First-principles data

* HfZrO4 (Pc), C on O's site next to F on O's site, polar orthorhombic phase, Hf and Zr in alternate (001) planes, charge -2, spin 1/2, on the O site with 1 Hf and 2 Zr at a mean 2.11 Å and the O site with 2 Hf and 2 Zr at a mean 2.19 Å, about C1 symmetry, nucleus: F with 2 Zr at 2.14 to 2.37 Å and 1 Hf at 2.27 Å, part of the defect, 2.14 Å from the atom with the most spin: PBEsol on HSE06 geometries local spin population from Voronoi analysis 0.015 electrons
* otherwise uncovered germanium (001) surface with 2×1 periodicity, reaction NH2* → NH* + H* (decomposition of an adsorbed fragment; the group's H moves to a surface Ge atom that is two bonds from its site, and its N atom bonds to a surface Ge atom that is bonded to its site) at neighbouring atoms of two dimers in one row (Ge-NH2 and Ge-H), 2.56 nm² cell: r2SCAN+rVV10 (remark: a state with two lone dangling bonds may have a lower, spin-polarized form; its electronic state is in doubt) ΔE$_{ZPE}$ of the reaction -0.09 eV
* gaseous BiBr2, name: bismuth dibromide: binary-encounter-Bethe (BEB) theory on G0W0 levels//ωB97X-D3(BJ) (remark: not checked against measurements) energy of the electron-impact ionisation cross-section maximum 55 eV
* clean InN(0001)-(2×2) surface with In adatoms, reaction Al(CH3)3(g) → Al(CH3)2* + CH3* (dissociative adsorption; Al(CH3)2 goes to the In rest atom and CH3 to the In adatom) at an adatom and the nearest rest atom (bare In and bare In), 1.30 nm² cell: r2SCAN+rVV10 change in activation energy on including ZPE, with the adsorbed state as the initial state -0.03 eV, ZPE correction to the transition state energy, referenced to the separated reactants -0.01 eV, change in zero-point energy on adsorption, before reaction 0.01 eV, ZPE correction to the reaction energy, separated reactants → product -0.01 eV
* a free-standing (100) film of 8 cation layers cut from rock salt (Fm-3m) AlN, 2×2 cell, with 2 H2O taken up on each face per 32 Å² cell: LDA on r2SCAN+rVV10 geometries (remark: not checked against measurements) parent bulk energy referenced to wurtzite (P63mc) 188.1 meV per cation
* InAlP$_{2}$ in space group P-4m2 doped to 3.4×10²⁰ cm⁻³ with Te on the P sublattice (1.56% of sites), ordered alloy, periodic array of neutral dopants, at the undoped r2SCAN lattice, no spin-orbit coupling: DFT (r2SCAN) (remark: the same calculation in HSE06 missed its lab check) theoretical ΔE$_{g}$ on doping (host-like band edges) -0.021 eV
* Si-C bond scission of SiF$_{3}$-CH$_{2}$F by water in aqueous solution (cluster model of an as-made or plasma-exposed low-k film), 3 further explicit waters, in pure water, an alternative to the lowest path found, associative path: DLPNO-CCSD(T)/CBS//B3LYP-D4 plus ωB97M-V/SMD solvation (remark: this method missed its lab check; rough, as a constrained structure stands in for a saddle) Gibbs free energy barrier at 25 °C (largest rise from the reactants or any preceding minimum) 148.8 kJ/mol
* amorphous indium-zinc oxide (1:3 In:Zn), Zn atom (bonded to 5 O; 2.50 Å from the defect) at interstitial H (charge +1; as a hydroxyl; nearest metals Zn at 2.2 Å, Zn at 2.3 Å, Zn at 2.5 Å, Zn at 2.7 Å and Zn at 2.7 Å): DFT (r2SCAN) (remark: not checked against measurements; a learned potential made the glass; without the cell's charged background, about 0.2 eV higher per unit of positive charge; with the core hole its sign may differ) initial-state zinc 1s core-electron binding energy minus its mean value in the film without defects 0.53 eV, Zn 1s binding energy shift in the initial-state approximation, relative to the same atom without the defect 0.18 eV
* SiMe3Cl adsorbed on a free monolayer of MoSe2, coverage 0.66 per nm², intact: r2SCAN+rVV10 nearest nonbonded approach of adsorbate Cl to surface Se 3.74 Å
* rs-AlN with 12.5 cation% Zn and 12.5 cation% Sn, stress-free, one quasi-random Al36Zn6Sn6N48 cell: r2SCAN+rVV10 effective number of nearest neighbors of Al 5.8, mean bond length at Al sites 2.045 Å, effective number of nearest neighbors of Sn 5.9, mean bond length at Sn sites 2.132 Å, effective number of nearest neighbors of Zn 5.8, mean bond length at Zn sites 2.149 Å
* the reaction Si3H8* → SiH3SiH2SiH2* + H* on Si-terminated TaSi2(10-12) precovered with 7.9 CH3O per nm², 1.53 nm² cell: harmonic transition-state theory on optB88-vdW//rev-vdW-DF2 (remark: the same calculation in rev-vdW-DF2 missed its lab check on clean surfaces' barriers; the layer has a lower arrangement that the search missed; the surface itself rearranges; counts from the reactant's rearranged layer; the top may be too high, as its layer is in a higher form than the reactant's; the search may have missed a lower arrangement of the layer; may include a further rebuilding of the surface; getting through the layer probably has a higher barrier) log10 of the reactive sticking probability at 300 °C, assuming no blocking by the layer -13.4
* amorphous indium gallium zinc oxide with an atomic ratio of In:Ga:Zn = 2:3:1, In atom (bonded to 6 O; 2.69 Å from the defect) at interstitial H (charge -1; as a hydroxyl; nearest metals Ga at 2.3 Å, In at 2.7 Å, In at 2.8 Å, In at 3.1 Å and Ga at 3.2 Å): DFT (r2SCAN) (remark: not checked against measurements; a learned potential made the glass; it may ionize in a larger cell; metals trap two of the electrons, and in HSE06 such forms are almost never as stable as charge +1; without the cell's charged background, about 0.2 eV higher per unit of positive charge; with the core hole its sign may differ) initial-state indium 1s core-electron binding energy minus its mean value in the film without defects 0.01 eV, In 1s binding energy shift in the initial-state approximation, relative to the same atom without the defect 0.38 eV
* ordered In$_{0.75}$Al$_{0.25}$As (P-43m, #215), Mn$_\text{In}$, an ordered alloy: r2SCAN+rVV10 Mn–As nearest-neighbour bond length for charge 0 2.48 Å, Mn displacement from the ideal lattice site, charge state 0 0.01 Å, Mn–As nearest-neighbour bond length for charge -1 2.51 Å, Mn displacement from the ideal lattice site, charge state -1 0.01 Å
* Al/Al(111), single adatom at a B-type step with alternating Al and Ta edge atoms: r2SCAN+rVV10 (remark: this method missed its lab check on barriers; the added element's arrangement is assumed) energy barrier for adatom hops across the upper terrace 0.003 eV, energy barrier for hops parallel to the step, at its lower edge 0.460 eV, downhill hopping barrier across the step, from the upper edge 0.234 eV, Schwoebel barrier for hopping over the step edge (descent saddle less terrace saddle) -0.121 eV, downhill exchange barrier at the step, from the upper edge 0.120 eV, Ehrlich–Schwöbel barrier via atomic exchange (saddle-point energy at the step minus that on the terrace) -0.235 eV
* first TS of aqueous Si–N bond scission in the silicon nitride cluster model SiF$_{3}$–NHSi(NH$_{2}$)$_{3}$ by the F⁻ anion, 3 further explicit waters, etchant at 1 mol/L, associative path; at this point: Si-F forms: B3LYP-D4/C-PCM Si–N(leaving group) distance 1.666 Å, magnitude of the imaginary wavenumber 30 cm-1, interatomic distance r(Si-F) for the developing bond 3.002 Å, angle between the incoming and leaving groups at the reaction center 78 °
* clean (110)-oriented GaAs surface, surface As atom (bonded to Ga, and to N of the adsorbate; 0.1 Å above the adsorbate-free surface's top heavy atom) beside reacted NF3 (split into FN (on As and Ga) and 2 × F (on Ga)), coverage 0.74 per nm²: r2SCAN on r2SCAN+rVV10 geometries (remark: other products may be lower; less sure, as electrons probably drifted into a level that the hole pulls down) Bader atomic charge q(As) in the core-hole final state, hole charge counted 0.22 e
* second saddle point along the aqueous acid-hydrolysis pathway for In-P bond scission in In(OH)$_{2}$(H$_{2}$O)-PH$_{2}$ by H$_{3}$O⁺ (InP cluster model), 1 further explicit water, etchant at 1 mol/L, hydrolysis; at this point: In-P breaks: B3LYP-D4/C-PCM In–P(leaving group) distance 3.656 Å, magnitude of the imaginary wavenumber 78 cm-1
* Ir(111) with no preadsorbed species, band of the umbrella of CH3 bonded to C (2 modes per cell) at the reacting site after the step ZnEt* → Zn* + Et* (earlier: ZnEt2 dissociates at its bond to Et), 1.0 nm² cell: DFT-PBEsol (remark: such values missed their lab check in r2SCAN+rVV10; the product may have lower forms) harmonic vibrational frequency (intensity-weighted average) 1307 cm-1
* Si$_{3}$Ge (P-4m2) at a substitutional Tl doping level of 1.5×10²¹/cm³ (4.17% of Si positions), ordered alloy, periodic array of neutral dopants, site beside 2 Si and 2 Ge, at the undoped r2SCAN lattice, site symmetry mm2, no spin-orbit coupling: TASK on r2SCAN geometries (remark: not checked against measurements; another form is close in energy, and other methods may prefer it; the band is ill-defined at some k-points; the mass is rough, as the band is strongly mixed) carrier group velocity at the Fermi surface divided by that of the pristine host band, corrected for the array's zone folding 0.97
* Ni(CH$_{2}$CHCH$_{2}$)$_{2}$* + H* → Ni(CH$_{2}$CHCH$_{2}$)* + CH$_{3}$CHCH$_{2}$* over the Ni-terminated δ-Ni$_{2}$Si (100) surface (cell axes b < a < c): harmonic transition-state theory on optB88-vdW//rev-vdW-DF2 (remark: the same calculation in rev-vdW-DF2 missed its lab check on barriers; the barrier may be far too high, as the path may not begin at the reactant's lowest pose) base-10 logarithm of the per-site forward rate constant in s⁻¹ at 200 °C and unit coverages 4.5, base-10 logarithm of the per-site forward rate constant in s⁻¹ at 300 °C and unit coverages 6.0, base-10 logarithm of the per-site forward rate constant in s⁻¹ at 400 °C and unit coverages 7.0
* theta-Al$_{2}$O$_{3}$, V$_\text{O}$-V$_\text{O}$ associate, charge -1, spin 1/2, on the O site with 3 Al at a mean 1.83 Å and the O site with 3 Al at a mean 1.79 Å, about C1 symmetry, nucleus: Al with 3 O at 1.81 to 1.91 Å, 2.93 Å from the atom with the most spin: DD-PBE0 on HSE06 geometries ²⁷Al nuclear quadrupole coupling constant (NQCC) -11.8 MHz, local spin population from Voronoi analysis 0.164 electrons
* amorphous indium gallium zinc oxide with an atomic ratio of In:Ga:Zn = 3:2:1, Ga atom (bonded to 4 O; to 5 O without the defect; 2.28 Å from the defect) at an O vacancy (charge +2; the missing O was bonded to 1 In, 1 Ga and 2 Zn; nearest metals Ga at 2.3 Å, Zn at 2.3 Å, Zn at 2.5 Å, In at 2.6 Å and Zn at 3.1 Å): DFT (r2SCAN) (remark: not checked against measurements; a learned potential made the glass; without the cell's charged background, about 0.2 eV higher per unit of positive charge; with the core hole its sign may differ) initial-state gallium 1s core-electron binding energy minus its mean value in the film without defects 0.34 eV, Ga 1s binding energy shift in the initial-state approximation, relative to the same atom without the defect 0.33 eV
* silicon dangling bond back-bonded to three silicon atoms near the interface of HfO$_{2}$ with Si(001), 0.7 Å into the Si from interface 2, the lower (001) face of Si against HfO2, total charge 0, reaction: Si• + H2S → Si-SH + H: hybrid DFT (HSE06) (remark: one path at one site in one model; a route with other bond changes is lower; the released atom ends up bonded, not free; not checked against measurements) transition-state energy relative to the isolated neutral dangling bond and gas-phase H$_{2}$S 0.71 eV
* fluorinated (110) face of rutile-phase SnO$_{2}$ carrying 9.3 fluorine atoms per square nanometer, reaction Sn(NH3)2* + 4 F* → Sn vacancy + SnF4(NH3)2(g) at a top Sn atom (originally bonded to 5 O and 1 F), 1.29 nm² cell: r2SCAN+rVV10 (remark: not checked against measurements; a state may be metastable; sensitive to the slab's thickness) energy required for desorption of the etch product 3.99 eV
* amorphous SiO$_{2}$ surface with 4.1 OH groups per nm², band of the O-H stretch of hydrogen-bonded OH bonded to Si (the higher in wavenumber of 2 such; one mode per cell) at the reacting site before the step O-H* + SiMe3(NC4H8) → O-SiMe2(NC4H8)* + CH4, 1.5 nm² cell: DFT-PBEsol (remark: one small patch, and a learned potential made the glass) d$_{avg}$ of the bonds involved in the stretching mode 0.994 Å
* 4H-SiC, O$_\text{C}$-S$_\text{C}$ associate, in its lowest form at each charge: DD-r2SCAN (remark: not checked against measurements) relaxation volume in charge state 0 14.7 Å³, slope of the defect formation energy versus biaxial strain in the (001) plane (tensile positive) for charge state 0 -546 meV/%, minimum ∂E$_{form}$/∂ε over orientations, uniaxial tension along [100] with lateral relaxation, charge state 0 -265 meV/%, strain sensitivity of the defect formation energy under [100] uniaxial tensile stress, signed maximum over orientations (q = 0) -129 meV/%
* bare (100)-oriented copper surface, reacted InMe3 (split into CH3In (on Cu) and 2 × CH3 (on Cu)), coverage 0.99 per nm²: r2SCAN on r2SCAN+rVV10 geometries (remark: other products may be lower) Φ_(surface+adsorbate) 3.98 eV
* WC (P-6m2, #187), Pd$_\text{C}$: PBEsol on r2SCAN geometries (remark: not checked against measurements) heat of solution of palladium (references: bulk Pd, diamond-phase carbon) 7.93 eV
* *NH$_{2}$ + *O → *NH + *OH on the mixed Si/Ti-terminated Ti$_{5}$Si$_{3}$(0001) surface: harmonic transition-state theory on r2SCAN+rVV10//rev-vdW-DF2 (remark: the same calculation in rev-vdW-DF2 missed its lab check on barriers; run without spin, with rev-vdW-DF2's change with spin added; the program warned about an electronic state; a much lower path may exist) log10 of the backward rate constant in site⁻¹ s⁻¹ at 300 °C and unit coverages -5.4
* the reaction CHCHCHCCHCH* + O* → CHCHCCHCCH* + OH* on Rh(100): optB88-vdW//rev-vdW-DF2 (remark: the same calculation in rev-vdW-DF2 missed its lab check) activation barrier from reactants adsorbed at infinite separation 1.64 eV
* an O vacancy near the interface of amorphous Al2O3 on ZnO(11-20), 2.3 Å into the ZnO from interface 1, total charge +2, reaction: H in the O vacancy + H on a nearby anion → the vacancy + H2: DFT (r2SCAN) (remark: one path at one site in one model; the H2 is bound to the site; not checked against measurements) forward activation energy 1.09 eV
* distorted, bare (100) slab of cubic TaN, N atom (bonded to 2 C and Ta, and to Ta of the surface; N-C 1.47 Å, N-Ta 2.27 Å, N-surface Ta 2.33 Å) of intact adsorbed Ta(NMe2)5, coverage 0.65 per nm²: r2SCAN ΔSCF on r2SCAN+rVV10 geometries (remark: its lab check passed, but had no case like this; the thin slab distorts; the surface is metastable, as it has a lower form; partly dissociated, with a bond stretched by over 18%; the slab is probably too thin, so it may be 0.4 eV off) N 1s binding energy (referenced to the Fermi level, calibrated to one measured line) 399.30 eV, N 1s binding energy shift relative to the substrate peak 0.87 eV, ΔBE_initial(N 1s) vs. substrate peak -0.19 eV, N 1s XPS shift due to final-state effects, measured from the substrate's own peak 1.06 eV